Calculated properties

When initially bare bixbyite In2O3(111), after adsorbing 1.7 HF per nm² (1.78 nm² cell) is calculated with r²SCAN+rVV10 (remark: from a provisional projection), the mean ICOHP of the intact back bonds to In before the modification (surface O bonded to 1 H of the added atoms) is -4.13 eV and the mean ICOHP of the intact back bonds to In after the modification (surface O bonded to 1 H of the added atoms) is -2.49 eV. When the surface formed by adsorbing HBr on bare InP(110) at an areal density of 6.1 nm⁻² (1.47 nm² supercell) is calculated with r²SCAN+rVV10 (remark: a rebuilt layer, which a real surface needn't reach; from a provisional projection), the mean ICOHP of the intact back bonds to In before the modification (surface P bonded to 1 H of the added atoms) is -4.71 eV and the mean ICOHP of the intact back bonds to In after the modification (surface P bonded to 1 H of the added atoms) is -4.47 eV.